First-principles data

Calculations on Re on Sc's site in cubic Sc2O3 (Ia-3) (on the 8a site with 6 O neighbours at a mean 2.12 Å) with DD-RSH-CAM yield a nearest-neighbour distance dNN of Re (neighbour: O), charge +1 of 2.03 Å, a displacement of Re from the lattice site in charge state +1 of 0.00 Å, a nearest-neighbour distance dNN of Re (neighbour: O), charge 0 of 2.11 Å, a displacement of Re from the lattice site in charge state 0 of 0.00 Å, a nearest-neighbour distance dNN of Re (neighbour: O), charge -1 of 2.17 Å and a displacement of Re from the lattice site in charge state -1 of 0.02 Å.
Calculations on a Re atom occupying a Be lattice site in wurtzite BeO (P6_3mc, no. 186) with DFT (r2SCAN) yield a nearest-neighbour distance dNN of Re (neighbour: O), charge -3 of 2.00 Å, a displacement of Re from the lattice site in charge state -3 of 0.31 Å, a nearest-neighbour distance dNN of Re (neighbour: O), charge -4 of 1.96 Å, a displacement of Re from the lattice site in charge state -4 of 0.46 Å, a nearest-neighbour distance dNN of Re (neighbour: O), charge -5 of 2.00 Å and a displacement of Re from the lattice site in charge state -5 of 0.46 Å.
With DD-RSH-CAM, we obtain for Re on Pb's site in Pb2ZrTiO6 (R3m) (on the 3a site with 9 O neighbours at a mean 2.77 Å) (remark: this charge state isn't settled) a nearest-neighbour distance dNN of Re (neighbour: O), charge +4 of 1.65 Å, a displacement of Re from the lattice site in charge state +4 of 1.03 Å, a nearest-neighbour distance dNN of Re (neighbour: O), charge +2 of 1.87 Å, a displacement of Re from the lattice site in charge state +2 of 0.81 Å, a nearest-neighbour distance dNN of Re (neighbour: O), charge 0 of 2.00 Å and a displacement of Re from the lattice site in charge state 0 of 1.42 Å.